Simulation summary

tetragonal Al₅Fe in I4/mcm, neutral point defect Va_Fe, 24 atoms/cell
functional: WC
density of states within about 0.4 eV of the Fermi level: 0.503 states/eV per atom

PdNi2Ag3In9 in P3m1, Mg substituting for Ag (site 3 of 3), 1 in 9
functional: PBEsol
density of states within about 0.4 eV of the Fermi level: 0.320 states/eV per atom

trigonal Al₂Ga₄AsSb₅ in P3m1, point defect Te_Sb (site 3 of 5), sublattice concentration 1/20
functional: SCAN+rVV10
remark: doubtful: it includes the strain energy of another functional's geometry
substitution energy: 0.19 eV

monoclinic SnY₄SbSeS in P2/m
functional: WC
density of states within about 0.4 eV of the Fermi level: 0.323 states/eV per atom

hexagonal AgZr₂Sc₆ in P6̄2m
functional: HSE06
remark: doubtful: it includes the strain energy of another functional's geometry
formation energy: -0.06 eV per atom

tetragonal Ir₃Ru in P4/mmm
functional: PBEsol
volume: 13.9 Å³ per atom

1T-SiTe₂
functional: r²SCAN+D3(BJ)-ATM
remark: doubtful
density of states within about 0.4 eV of the Fermi level: 0.347 states/eV per atom

orthorhombic Al₇P₂As₅ in Imm2, neutral point defect Va_P, 28 atoms/cell
functional: optB88-vdW
net spin moment of the cell: 0.955 μB
largest spin moment on one atom: 0.063 μB

hexagonal Zn₃Cu₂AuHf₃ in P6̄2m
functional: MACE-MPA-0 (machine-learned potential)
remark: doubtful: it relaxed to a cell whose proportions differ from the given one's by over 8%
volume: 16.8 Å³ per atom

tetragonal SnRu₅Hf₄ in P4/mmm, (101) surface, film thickness 9.5 Å
functional: HSE06
computed band gap: 0.00 eV

trigonal Ga₃N₂P in P31m, (101̄0) surface, film thickness 5.1 Å
functional: GAM
computed band gap: 1.07 eV

tetragonal FeYSi in P4/nmm, (100) surface, film thickness 10.0 Å
functional: PBEsol
density of states within about 0.2 eV of the Fermi level: 0.941 states/eV per atom
spin polarisation near the Fermi level: -40.16 %
largest spin moment on one atom: 1.383 μB